isolated slab with 6 metal-atom layers built from bulk ferroelectric Pca21 Hf0.5Zr0.5O2 in the (100) orientation, polar along c, Hf and Zr alternating plane by plane, 1×2 supercell, clean, 1 Ca replacing Hf and 1 missing O per 51 Å² cell, dopants placed in the surface cation layer of the face that had the lower vacuum level prior to doping / LDA on r2SCAN+rVV10 geometries (remark: not checked against measurements) / solution energy (taking up rock-salt CaO and giving off monoclinic HfO2): -0.469 eV per Ca / change on doping in the vacuum-level step (face with the higher vacuum level before doping minus face with the lower vacuum level before doping): 0.67 eV